DFT results

1. Ho2NiSn6 [Cmmm]: r2SCAN relative increase in electrical resistivity with temperature at 300 K 0.35 % per K, ρ(77 K) 3.4 micro-ohm cm, 8 nm wire resistivity at 300 K along the best of three axes 26 micro-ohm cm, current-weighted carrier mean free path ℓ (300 K) 11 nm, Drude momentum relaxation time at 300 K 13 fs, electronic part of the thermal conductivity at 300 K derived from the electrical resistivity via the W–F law 41 W/(m·K)
2. Nb2MoSn [P4_2/mmc]: r2SCAN ħΩ_p 2.3 eV, rms Fermi velocity √⟨v_F²⟩ 0.28 ×10⁶ m/s, Fermi-level density of states g(E_F) summed over spin 0.48 per eV per atom, electron-phonon coupling strength 0.61, electron-phonon coupling parameter for transport 0.61, energy below which phonons contribute 50% of the transport coupling constant λ_tr 21 meV
3. GaAlO3 [Pna21], at 300 K: r2SCAN κ_L,a 3.2 W/(m·K), κ_L along b 3.0 W/(m·K), κ_ph ∥ c 2.4 W/(m·K)
4. Ca3SeS2 [P-3m1], mobile electrons: HSE06 with spin–orbit coupling Seebeck coefficient at 600 K and a carrier concentration of 1e+18 cm⁻³ -584 uV/K, Seebeck coefficient at 600 K and a carrier concentration of 1e+19 cm⁻³ -386 uV/K, Seebeck coefficient at 600 K and a carrier concentration of 1e+20 cm⁻³ -197 uV/K, Seebeck coefficient at 600 K and a carrier concentration of 1e+21 cm⁻³ -61 uV/K
5. In2GeS4 [Pnma], 600 K: r2SCAN frequency at 50% cumulative lattice thermal conductivity 36 cm^-1, frequency at 90% cumulative lattice thermal conductivity 96 cm^-1
6. K3MoO(SH)S3 [Pmn2_1]: r²SCAN+rVV10 and r²SCAN (remark: signs depend on the cell's orientation) piezoelectric modulus e15 0.08 C/m², piezoelectric modulus e24 0.00 C/m², piezoelectric modulus e31 0.11 C/m², piezoelectric modulus e32 0.08 C/m², piezoelectric modulus e33 0.01 C/m²
7. Ba3FeUS6 [R-3c]: r²SCAN+rVV10 E_f -2.0 eV/atom
8. GeAs2Te4 [R-3m], Te 3d core level, reference: NiTe2, in space group 164: r2SCAN binding energy relative to the valence band maximum 572.62 eV, shift in binding energy 0.00 eV, initial-state shift -0.20 eV, BE shift due to core-hole screening 0.20 eV
9. aluminum oxide [C2/m]: r2SCAN frequency ω of the strongest infrared-active mode 499 cm^-1, absolute infrared intensity of the most intense band 408 km/mol, combined IR intensity of all vibrational modes 3881 km/mol, maximum polar-mode LO frequency ω_LO 950 cm^-1
10. Al2Te5 [C2/m], 600 K: r²SCAN+rVV10 frequency at 50% cumulative lattice thermal conductivity 37 cm^-1, frequency at 90% cumulative lattice thermal conductivity 103 cm^-1
11. BaRu2Ge2 [Fddd], mobile electrons: r²SCAN with spin–orbit coupling (remark: The undoped crystal's own electrons and holes change the coefficient by 10 μV/K or more up to 10²¹ per cm³ at 300 K, up to 10²¹ at 600 K and up to 10²¹ at 900 K, and the second set's often at heavier doping and lower temperature too. Those values, of which some even have their sign reversed, hang on the overlap, and on giving electrons and holes the same relaxation time. HSE06 gives these bands no gap) Seebeck coefficient at 300 K and a carrier concentration of 1e+18 cm⁻³ 36 uV/K, Seebeck coefficient at 300 K and a carrier concentration of 1e+19 cm⁻³ 36 uV/K, Seebeck coefficient at 300 K and a carrier concentration of 1e+20 cm⁻³ 35 uV/K, Seebeck coefficient at 300 K and a carrier concentration of 1e+21 cm⁻³ -22 uV/K
12. BaSrTe2 [R-3m]: r²SCAN and r²SCAN+rVV10 maximum polar-mode LO frequency ω_LO 157 cm^-1